Calculated properties

formula  symmetry  system  functional  remark  surface energy per unit area [J/m2]
Ta3Al2C  P4132  (111)-oriented surface  r2SCAN meta-GGA  -  2.61
ScAsTe  Pnma  (102)-oriented surface  r2SCAN+rVV10  may be polar  0.79
CaSnO3  I4/mcm  (112) surface  r2SCAN meta-GGA  perhaps lowered by a distortion  1.34
Ag2HgSiSe2S2  C2  (110)-oriented surface  r2SCAN meta-GGA  -  0.30
Pb3GeS4  I4/mmm  (001) surface  r2SCAN+rVV10  perhaps lowered by a distortion  0.31
Pd5HgZn2  I4/mmm  (001)-oriented surface  r2SCAN+rVV10  -  1.68